Computed values

r2SCAN meta-GGA run on non-crystalline In-Ga oxide of metal composition In:Ga = 1:2, Ga atom (bonded to 4 O; to 5 O without the defect; 2.35 Å from the defect) at interstitial H (charge -1; as a hydroxyl; nearest metals Ga at 2.4 Å, Ga at 2.4 Å, Ga at 2.5 Å, Ga at 2.7 Å and In at 2.9 Å) (remark: such values missed their lab check; a learned potential made the glass; metals trap two of the electrons, and in HSE06 such forms are almost never as stable as charge +1; includes a lasting rearrangement of the glass) finished: gallium-71 quadrupolar coupling C_Q = -22.5 MHz, η_Q = 0.89
LAK on r2SCAN geometries run on non-crystalline Ga-Zn oxide of metal composition Ga:Zn = 2:1, Ga atom (bonded to 5 O; 3.94 Å from the defect) at an O vacancy holding two H (charge +2; as one H on metal and a hydroxyl; the missing O was bonded to 2 Ga and 2 Zn; nearest metals Ga at 1.7 Å, Ga at 2.3 Å, Zn at 2.4 Å, Zn at 2.5 Å and Ga at 3.5 Å) (remark: such values missed their lab check; a learned potential made the glass) finished: gallium-71 quadrupolar coupling C_Q = -19.7 MHz
r2SCAN meta-GGA run on amorphous Ga₂O₃, Ga atom (bonded to 4 O; 3.20 Å from the defect) at interstitial H (charge -1; as a hydroxyl; nearest metals Ga at 2.5 Å, Ga at 2.5 Å, Ga at 2.7 Å, Ga at 3.2 Å and Ga at 3.2 Å) (remark: such values missed their lab check; a learned potential made the glass; metals trap two of the electrons) finished: gallium-71 quadrupolar coupling C_Q = -16.3 MHz, η_Q = 0.18
HSE06 on r2SCAN geometries run on non-crystalline In-Ga oxide of metal composition In:Ga = 1:5, Ga atom (bonded to 4 O; 2.61 Å from the defect) at interstitial H (charge -1; as a hydroxyl; nearest metals In at 2.5 Å, Ga at 2.6 Å, Ga at 2.6 Å, In at 3.0 Å and Ga at 3.2 Å) (remark: such values missed their lab check; a learned potential made the glass; metals trap two of the electrons, and in HSE06 such forms are almost never as stable as charge +1) finished: gallium-71 quadrupolar coupling C_Q = 25.7 MHz
r2SCAN with semicore states run on non-crystalline Ga-Zn oxide of metal composition Ga:Zn = 5:1, Ga atom (bonded to 4 O at 1.81 to 1.88 Å) (the 2nd highest in coupling of 4 such), melt-quench model no. 6, without defects (remark: such values missed their lab check; a learned potential made the glass) finished: gallium-71 quadrupolar coupling C_Q = 15.7 MHz
HSE06 on r2SCAN geometries run on amorphous 2:3:1 indium-gallium-zinc oxide, Ga atom (bonded to 5 O; 3.53 Å from the defect) at an O vacancy holding one H (charge -1; as H on metal; the missing O was bonded to 1 In, 2 Ga and 1 Zn; nearest metals In at 1.6 Å, Ga at 2.0 Å, Ga at 2.1 Å, Zn at 2.7 Å and Ga at 3.5 Å) (remark: such values missed their lab check; a learned potential made the glass; it may ionize in a larger cell; metals trap two of the electrons, and in HSE06 such forms are almost never as stable as charge +1) finished: gallium-71 quadrupolar coupling C_Q = 8.8 MHz
LAK on r2SCAN geometries run on amorphous 1:4:1 indium-gallium-zinc oxide, Ga atom (bonded to 5 O; 3.92 Å from the defect) at an O vacancy holding one H (charge +1; as H on metal; the missing O was bonded to 2 Ga; nearest metals Ga at 1.8 Å, Ga at 2.4 Å, Zn at 2.7 Å, Ga at 2.9 Å and Zn at 3.0 Å) (remark: such values missed their lab check; a learned potential made the glass; the sign means little, as η is near 1) finished: gallium-71 quadrupolar coupling C_Q = 20.5 MHz